DFT results

Task: estimate the rev-vdW-DF2//r2SCAN+rVV10 result for the reaction MoCl5 → MoCl4* + Cl* at a full inhibitor layer of butyl(dimethylamino)dimethylsilane (bound by SiMe2(nBu)(NMe2) → SiC8H20N* + ½ H2; 2.0 per nm²), less one molecule per cell, on bare W(110) (1.48 nm² cell) (remark: not checked against measurements; from a constrained structure, not a true saddle; its electronic state is in doubt).
Answer: activation barrier from the adsorbed state 0.37 eV

Task: estimate the HSE06-D3(BJ)//r2SCAN+rVV10 result for the reaction PH3(g) → PH2* + H* (dissociative adsorption) at the two atoms of one dimer (bare Si and bare Si) on clean Si(001)-2×1 with one Ge atom at the nearest top-layer site of the same type, not bonded to the site (surface cell area 2.36 nm²) (remark: r2SCAN+rVV10 missed its lab check on barriers; the adsorbed state is at another site).
Answer: activation energy from the adsorbed state 0.87 eV

Q: What does rev-vdW-DF2//r2SCAN+rVV10 give for the etch step (*Si)2(*SiH)SiH + H2O2(g) → (*Si)2SiH(OH) + *SiH(OH) (H2O2 breaking the Si-Si dimer bond) on Si(100)-(2×1):H with one H on each dimer atom (surface unit cell of 1.18 nm²) (remark: r2SCAN+rVV10 missed its lab check on barriers; a higher saddle may lie on the way; a lower path may exist; other bonds change too; the etchant has already bound at the start; the saddle may be that of another motion)?
A: The E_TS − E_intermediate is 1.73 eV and the transition-state energy relative to the separated reactants is 0.49 eV.

Task: estimate the rev-vdW-DF2//r2SCAN+rVV10 result for the reaction BuCCH → C6H9* + H* (by C-H scission; BuCCH = 1-hexyne) on clean Mo(110) (1.12 nm² surface unit cell) (remark: r2SCAN+rVV10 missed its lab check on barriers).
Answer: activation barrier from the adsorbed state 1.06 eV and transition-state energy relative to the separated reactants -3.19 eV

Task: estimate the HSE06-D3(BJ)//r2SCAN+rVV10 result for the reaction SiH2* → SiH* + H* (decomposition of an adsorbed fragment; the group's H moves to a surface Si atom that is bonded to its site) bridging neighbouring atoms of two dimers in one row (Si and Si) on otherwise clean Si(001)-2×1, with one C atom just under the site (2.36 nm² cell) (remark: r2SCAN+rVV10 missed its lab check on barriers; a state with two lone dangling bonds may have a lower, spin-polarized form).
Answer: ΔE‡ 0.66 eV and reverse barrier 0.73 eV

Q: What does HSE06-D3(BJ)//r2SCAN+rVV10 give for the etch step (*O)3SiH + HF(g) → (*O)2SiHF + *OH (HF breaking the Si-O back bond) on α-cristobalite SiO2(101) slab terminated by 4.9 single Si–OH groups per nm² of surface (1.63 nm² supercell) (remark: r2SCAN+rVV10 missed its lab check on barriers)?
A: The activation energy from the adsorbed state is 1.53 eV, the transition-state energy relative to the separated reactants is 0.89 eV and the reverse barrier is 0.80 eV.

Q: What does optB88-vdW//r2SCAN+rVV10 give for the reaction RuO2(μ-O)2* + H2 → (RuO2(μ-O)2·H2)* (with its H-H bond parted) on amorphous Si3N4 with 4.3 NH2 and 4.3 NH per nm², carrying the product of RuO4 → RuO4* (with new covalent bonds) (1.16 nm² surface unit cell) (remark: not checked against measurements; a spin crossing wasn't calculated; its edge-sharing tetrahedra may be unusually reactive; one patch of a glass that a learned potential made; the precursor's own reaction is doubtful; the slab has a lower form)?
A: The activation barrier from the adsorbed state is 0.62 eV and the transition-state energy relative to the separated reactants is 0.50 eV.

Task: estimate the optB88-vdW//r2SCAN+rVV10 result for the reaction O-H* + HfCp(OMe)3 → O-Hf(OMe)3* + CpH (HfCp(OMe)3 = (cyclopentadienyl)trimethoxohafnium) on Mo native oxide, modeled as a-MoO3 with 4.1 OH/nm² (1.46 nm² surface unit cell) (remark: r2SCAN+rVV10 missed its lab check on barriers; includes a rearrangement of the surface; one patch of a glass that a learned potential made).
Answer: activation barrier from the adsorbed state 0.96 eV